With OFR2, we obtain for Ru2IrCo3Ni2 (No. 47) (-0.75% biaxial strain in the (001) plane) a density of states within about 0.2 eV of the Fermi energy of 1.078 states/eV per atom, a spin polarization around the Fermi energy of -6.31 % and a highest spin moment of any atom of 1.669 μ_B.
With r²SCAN, we obtain for Zr3In (P63/mmc) a density of states within about 0.2 eV of the Fermi energy of 0.880 states/eV per atom.
With r²SCAN, we obtain for Sc4AsTe4 (No. 87) a density of states within about 0.2 eV of the Fermi energy of 0.412 states/eV per atom.
Calculations on ErFeC2 (Amm2) with LDA+U yield a density of states within about 0.2 eV of the Fermi energy of 0.710 states/eV per atom, a mean Fermi velocity ⟨v_F⟩ of 2.244 10⁵ m/s, a spin polarization around the Fermi energy of -7.75 % and a highest spin moment of any atom of 2.957 μ_B.
Calculations on Fe2Pd2Ni3 (C2/m) with r²SCAN yield a density of states within about 0.2 eV of the Fermi energy of 0.818 states/eV per atom, a spin polarization around the Fermi energy of -69.27 % and a highest spin moment of any atom of 3.118 μ_B.
Calculations on Hf3Zr3PtLi (No. 146) with GGA-PBEsol yield a density of states within about 0.2 eV of the Fermi energy of 1.349 states/eV per atom, an isotropic shear modulus μ (Hill approximation) of 16.41 GPa, a VRH Young's modulus of 46.93 GPa, an elastic stiffness c11 of 134.0 GPa, an elastic stiffness c12 of 94.18 GPa and an elastic stiffness c13 of 106.4 GPa.
Calculations on Mg4Pd3In (No. 123) (+2.4% uniaxial strain along [001]) with GGA-PBEsol yield a density of states within about 0.2 eV of the Fermi energy of 0.328 states/eV per atom and a uniaxial stress (tension positive) of 0.434 GPa.
With GGA-PBEsol, we obtain for Sr2Au2Bi (No. 127) a density of states within about 0.2 eV of the Fermi energy of 0.509 states/eV per atom and a ΔE relative to Cmmm of 58.51 meV atom⁻¹.
Calculations on Ag3Cu2NiSn2 (No. 160) with WC yield a density of states within about 0.2 eV of the Fermi energy of 0.341 states/eV per atom.
Calculations on ZrGe (No. 62) (-0.75% biaxial strain in the (001) plane) with r²SCAN yield a density of states within about 0.2 eV of the Fermi energy of 0.217 states/eV per atom, an elastic strain energy of 1.847 meV atom⁻¹ and a mean in-plane stress (negative in compression) of -2.087 GPa.
Calculations on Nb2Ru3IrCo2 (Pmm2) (at 15 GPa) with r²SCAN yield a density of states within about 0.2 eV of the Fermi energy of 0.860 states/eV per atom.
With optB88-vdW, we obtain for NbMo (No. 221) (-3% uniaxial strain along [110]) a density of states within about 0.2 eV of the Fermi energy of 0.598 states/eV per atom, a mean Fermi velocity ⟨v_F⟩ of 8.349 10⁵ m/s, an elastic strain energy of 9.742 meV atom⁻¹ and a uniaxial stress (tension positive) of -5.976 GPa.
Calculations on Ni5Cu (P-6m2) with GGA-PBEsol yield a density of states within about 0.2 eV of the Fermi energy of 1.681 states/eV per atom, a spin polarization around the Fermi energy of -77.83 %, an isotropic shear modulus μ (Hill approximation) of 85.25 GPa, a VRH Young's modulus of 226.1 GPa, an elastic stiffness c11 of 355.3 GPa and an elastic stiffness c12 of 165.8 GPa.
With PBEsol+SOC, we obtain for MoRu4Ge3 (I4/mmm) a density of states within about 0.2 eV of the Fermi energy of 0.809 states/eV per atom, a highest spin moment of any atom of 1.011 μ_B and a magnitude of the largest atomic orbital magnetic moment of 0.030 μ_B.
With GGA-PBEsol, we obtain for Fe2CoGe (F-43m) (+1% uniaxial strain along [001]) a density of states within about 0.2 eV of the Fermi energy of 0.525 states/eV per atom, a mean Fermi velocity ⟨v_F⟩ of 3.543 10⁵ m/s, a spin polarization around the Fermi energy of 18.13 %, a highest spin moment of any atom of 2.674 μ_B, an elastic strain energy of 0.454 meV atom⁻¹ and a uniaxial stress (tension positive) of 1.119 GPa.
With GGA-PBEsol, we obtain for CoCuAl2 (No. 139) a density of states within about 0.2 eV of the Fermi energy of 0.488 states/eV per atom.
Calculations on ScAs (No. 221) (on the lattice of ScSb) with WC yield a density of states within about 0.2 eV of the Fermi energy of 0.895 states/eV per atom.
With r2SCAN+rVV10, we obtain for Ta7Ni (No. 200) a density of states within about 0.2 eV of the Fermi energy of 1.163 states/eV per atom.
With GGA-PBEsol, we obtain for TaAg (No. 123) a density of states within about 0.2 eV of the Fermi energy of 0.907 states/eV per atom, a mean Fermi velocity ⟨v_F⟩ of 5.537 10⁵ m/s, an isotropic shear modulus μ (Hill approximation) of 45.57 GPa, a VRH Young's modulus of 126.0 GPa, an elastic stiffness c11 of 286.9 GPa and an elastic stiffness c12 of 91.02 GPa.
With mBEEF, we obtain for Cu8SnGe (P422) (+1% uniaxial strain along [110]) a density of states within about 0.2 eV of the Fermi energy of 0.245 states/eV per atom.
With OFR2, we obtain for NbPt (Pmma) (+3.6% shear strain between [010] and [001]) a density of states within about 0.2 eV of the Fermi energy of 0.864 states/eV per atom, a mean Fermi velocity ⟨v_F⟩ of 4.022 10⁵ m/s, an elastic strain energy of 4.819 meV atom⁻¹ and a shear component of the stress tensor of 2.684 GPa.
Calculations on Al3P2Sb (Immm) (on the lattice of Al3As2Sb) with r²SCAN yield a density of states within about 0.2 eV of the Fermi energy of 0.245 states/eV per atom.
With revTPSS, we obtain for Cs2Cd2SbBi (No. 99) a density of states within about 0.2 eV of the Fermi energy of 0.100 states/eV per atom.
With GGA-PBEsol, we obtain for CuAg4Zn4 (I4/mmm) a density of states within about 0.2 eV of the Fermi energy of 0.265 states/eV per atom, an isotropic shear modulus μ (Hill approximation) of 22.89 GPa, a VRH Young's modulus of 64.48 GPa, an elastic stiffness c11 of 171.6 GPa, an elastic stiffness c12 of 68.89 GPa and an elastic stiffness c13 of 112.8 GPa.
Calculations on SnReS2Se2 (No. 12) with r2SCAN+rVV10 yield a density of states within about 0.2 eV of the Fermi energy of 0.318 states/eV per atom and a spin polarization around the Fermi energy of 42.72 %.
Calculations on Pt5Au (No. 65) with HSE yield a density of states within about 0.2 eV of the Fermi energy of 0.779 states/eV per atom.
With vdW-DF3-opt2, we obtain for Ni2CuSe6 (C2/m) (+2% uniaxial strain along [010]) a density of states within about 0.2 eV of the Fermi energy of 0.560 states/eV per atom.
Calculations on AgCuPdSn (No. 47) with HSE yield a density of states within about 0.2 eV of the Fermi energy of 0.284 states/eV per atom and a mean Fermi velocity ⟨v_F⟩ of 10.78 10⁵ m/s.
Calculations on Mn8Sn (No. 139) with HSE yield a density of states within about 0.2 eV of the Fermi energy of 0.453 states/eV per atom.
Calculations on Ta7W (No. 65) (-2% uniaxial strain along [100]) with OFR2 yield a density of states within about 0.2 eV of the Fermi energy of 1.199 states/eV per atom.
With mBEEF, we obtain for LaTeSe2O (P4/nmm) a density of states within about 0.2 eV of the Fermi energy of 0.150 states/eV per atom.
With r²SCAN, we obtain for PdNiSb4 (No. 123) a density of states within about 0.2 eV of the Fermi energy of 0.304 states/eV per atom.